Calculations on Ti2Nb2CN3 in I4/mmm with DFT (r2SCAN) (remark: doubtful: it includes the strain energy of another functional's geometry) yield a ΔE_mix vs. P4/mmm TiNbN2 and P4/mmm TiNbC2 of -33.79 meV/atom.